Computed values

Q: What does DFT (PBEsol) give for the (11-20) surface of layered LiMoO2 (space group R-3m, #166) (t_film = 8.3 Å)?
A: The density of electronic states g(E) within roughly 0.2 eV on either side of the Fermi level is 0.331 states/eV per atom.

Q: What does vdW-DF-cx give for the (001) surface of NaCl-type LuBi (t_film = 9.2 Å)?
A: The density of electronic states g(E) within roughly 0.2 eV on either side of the Fermi level is 0.156 states/eV per atom.

Task: estimate the DFT (PBE) result for Fe3CoNi2 (space group C2/m).
Answer: density of electronic states g(E) within roughly 0.2 eV on either side of the Fermi level 0.880 states/eV per atom, spin polarization near E_F -59.88 % and maximum spin magnetic moment on a single atom 2.631 Bohr magnetons

Task: estimate the DFT-LDA result for the (100) surface of MgCuSe2 (space group Pmn2_1, #31) (t_film = 8.0 Å).
Answer: density of electronic states g(E) within roughly 0.2 eV on either side of the Fermi level 0.563 states/eV per atom

Q: What does DFT (PBEsol) give for the (100) surface of ordered NiGe0.5Si0.5 (space group P2_1, #4) (t_film = 13.8 Å)?
A: The density of electronic states g(E) within roughly 0.2 eV on either side of the Fermi level is 0.406 states/eV per atom.

Task: estimate the DFT (PBE) result for the (001) surface of eta-AuSn4 (space group Ccce) (6.7 Å film) (remark: doubtful).
Answer: density of electronic states g(E) within roughly 0.2 eV on either side of the Fermi level 0.562 states/eV per atom

Task: estimate the DFT (PBEsol) result for Pt2S2SeTe (space group Cm, #8).
Answer: density of electronic states g(E) within roughly 0.2 eV on either side of the Fermi level 0.231 states/eV per atom

Q: What does PBE+D3(BJ) give for SbGaSe2Te (space group R3m, #160)?
A: The density of electronic states g(E) within roughly 0.2 eV on either side of the Fermi level is 0.160 states/eV per atom.

Task: estimate the PBE+D3(BJ) result for a two-dimensional structure of AlVSe4 (space group P2/m, #10) (2 monolayers) (remark: doubtful).
Answer: density of electronic states g(E) within roughly 0.2 eV on either side of the Fermi level 0.356 states/eV per atom

Q: What does DFT (PBEsol) give for FeNiB (space group Fmmm, #69)?
A: The density of electronic states g(E) within roughly 0.2 eV on either side of the Fermi level is 0.848 states/eV per atom, the spin polarization near E_F is -7.64 % and the maximum spin magnetic moment on a single atom is 1.591 Bohr magnetons.

Task: estimate the r2SCAN+rVV10 result for the (010) surface of PtNiSi2 (space group Pmc2_1, #26) (t_film = 11.6 Å).
Answer: density of electronic states g(E) within roughly 0.2 eV on either side of the Fermi level 0.469 states/eV per atom

Task: estimate the DFT (PBE) result for MnFePtGa (space group F-43m, #216).
Answer: density of electronic states g(E) within roughly 0.2 eV on either side of the Fermi level 0.709 states/eV per atom, average band velocity magnitude at E_F 1.846 10⁵ m/s, spin polarization near E_F 59.63 %, Voigt–Reuss–Hill shear modulus 53.03 GPa, Young's modulus (Voigt–Reuss–Hill average) 145.4 GPa and c11 209.4 GPa

Q: What does DFT (PBEsol) give for CaAl2Si2 (space group P-3m1, #164)?
A: The density of electronic states g(E) within roughly 0.2 eV on either side of the Fermi level is 0.146 states/eV per atom.

Q: What does vdW-DF-cx give for the (0001) surface of Ag (space group R-3m) (4.7 Å film)?
A: The density of electronic states g(E) within roughly 0.2 eV on either side of the Fermi level is 0.292 states/eV per atom.

Q: What does DFT (PBEsol) give for the (100) surface of VNbO4 (space group Imm2) (7.9 Å film)?
A: The density of electronic states g(E) within roughly 0.2 eV on either side of the Fermi level is 0.267 states/eV per atom, the spin polarization near E_F is 95.17 % and the maximum spin magnetic moment on a single atom is 1.279 Bohr magnetons.

Q: What does PBE+D3(BJ) give for a two-dimensional structure of ZrSnS2Se2 (space group P2/m, #10) (2 monolayers) (remark: doubtful)?
A: The density of electronic states g(E) within roughly 0.2 eV on either side of the Fermi level is 0.141 states/eV per atom.